First-principles data

## gaseous Mo(OHCH2O)(OH)I2
r2SCAN-D4//ωB97X-D3(BJ) results
remark: the singlet is spin-contaminated, so the true gap may be twice this
singlet–triplet gap (E_S − E_T): 42.7 kJ mol⁻¹

## clean Co(0001), Ru atom (in C10H9Ru; bonded to 10 C) of reacted RuCp2 (split into C10H9Ru (on Co) and H (on Co)), adsorption density 1.19 nm⁻²
PBEsol ΔSCF on r2SCAN+rVV10 geometries results
remark: not checked against measurements; other products may be lower; less sure for a transition metal in a compound
core-level Ru 3d5/2 binding-energy shift (relative to Ru bonded to 10 C in gaseous RuCp2, after adding the adsorbate-free surface's work function): -0.26 eV